Computed values

[CCSD(T)//ωB97X-D3(BJ)] the gas-phase dissociative ionization e⁻ + GeH(OH) → GeH⁺ + OH + 2 e⁻ (remark: not checked against measurements): thermodynamic threshold (T = 0 K) = 12.07 eV
[ωB97M-V/SMD//B3LYP-D4] the aqueous cleavage of the Si-O bond of SiH(OSiH3)2-OSiH3 (a cluster model of hydrogen silsesquioxane) by water (helped by H3PO4), 3 further explicit waters, etchant at 1 mol/L, associative path (remark: this method missed its lab check): electronic complexation energy (reactant complex minus separated reactants) = -37.8 kJ mol⁻¹, ΔE_elec of TS1 (Si-O formation) vs. separated reactants = -10.6 kJ mol⁻¹, electronic energy of INT (adduct) relative to infinitely separated reactants = -12.6 kJ mol⁻¹, relative electronic energy of TS2 (Si–O scission with 2 H transfers, separated reactants = 0) = 23.5 kJ mol⁻¹, electronic energy of the post-reaction complex with respect to the separated reactants = -29.6 kJ mol⁻¹
[r²SCAN+rVV10 on rescaled rev-vdW-DF2 geometries] ruthenium incorporated substitutionally at one lattice site 4.0 Å into ferromagnetic cobalt from its (0001) surface (remark: the same calculation in rev-vdW-DF2 missed its lab check on pure metals): E_f(Ru_Co) vs. solid Ru and FM bulk Co = 0.65 eV
[hybrid DFT (HSE06)] Ga-for-S substitution in a freestanding 2H-phase WS₂ monolayer (remark: not checked against measurements): E_form of the neutral defect relative to elemental solid Ga and α-S = 3.70 eV